{"compound": "GaAs", "system": "Fe atom occupying a Ga lattice site, charge state 0, 5 unpaired spins, defect concentration 1e20 cm⁻³", "method": "HSE06 (partly with r2SCAN force constants) + T-matrix and Boltzmann transport", "remark": "the same calculation in r2SCAN missed its lab check; leaves out scattering by the defect's spin or reorientation; the change in the bonds probably reaches beyond the atoms calculated", "lattice thermal conductivity κ_L at 300 K in the mass-only approximation for defect scattering [W/m-K]": 45.2, "lattice thermal conductivity at 300 K with defect scattering from force-constant changes only [W/m-K]": 37.1}